[PET-MAD-S 1.6 (machine-learned potential)] CaZn3Al [I4mm], (1 0 0) facet, 6.2 Å film: γ_surf = 1.1 J m⁻²
[DFT-PBEsol] Nb3WMn8 [P3m1], Cu substituting for Mn (site 2 of 4), 1 in 24: electronic DOS in a window of about ±0.4 eV centered on the Fermi energy = 1.326 states/eV per atom
[DFT-HSE06] Zn4SSe2Te [Amm2], neutral Zn interstitial, 32-atom cell: largest atomic shift in the host crystal = 0.898 Å
[DFT-PBEsol] Sb2VO5 [P-1], Bi(Sb) center, 1 in 8: total magnetization of the cell = 0.000 μ_B, maximum site-projected spin moment = 0.880 μ_B
[MS1] ZrNi2Si2 [I4/mmm], Sn(Ni) center, 1 in 10 (remark: doubtful: it includes the strain energy of another functional's geometry): energy of substitution = 3.0 eV
[DFT-r2SCAN] La2NiCuSi4 [C2], Al substituting for Si (site 4 of 4), 1 in 16: electronic DOS in a window of about ±0.4 eV centered on the Fermi energy = 0.322 states/eV per atom
[DFT-r2SCAN] ordered Ba0.5Ca0.5As [P-6m2]: formation energy from the elements = -1.3 eV per atom
[WC] Ba2GeO4 [I4/mmm], (0 0 1) facet, 6.5 Å film (remark: doubtful): calculated energy gap = 2.6 eV
[DFT-PBEsol] Ti2CrCN2 [Immm]: speed of sound (longitudinal, polycrystalline) = 9.526 km/s, aggregate shear-wave velocity VS = 5.689 km/s, Debye temperature (elastic) = 896.5 K
[DFT-HSE06] Ag8Cu, (100) film, about 9 Å thick ({731} on the underlying cubic axes), with Au for the outermost Ag (remark: doubtful): electronic DOS in a window of about ±0.2 eV centered on the Fermi energy = 0.221 states/eV per atom
[DFT-HSE06] Cu2MnGeSe4 [Pmn21], Vac(Ge)⁰ center, 32-atom cell, from the pure elements (remark: doubtful: it includes the strain energy of another functional's geometry): defect formation energy = 3.9 eV
[DFT-HSE06] CdZn3Se3Te [P3m1]: calculated energy gap = 0.7 eV
[DFT-r2SCAN] Ca2Cu2AsSb [P-6m2]: cell volume per atom = 22 A^3/atom
[DFT-HSE06] TaPt8 [I4/mmm] (remark: doubtful: it includes the strain energy of another functional's geometry): formation energy from the elements = -0.5 eV per atom
[DFT-PBEsol] antiperovskite La3InN: electronic DOS in a window of about ±0.4 eV centered on the Fermi energy = 0.572 states/eV per atom
[HISS+SOC] MgHg2SeTe2 [Cm], (0 1 0) facet, 4.5 Å film: conduction band minimum below the vacuum level = 3.4 eV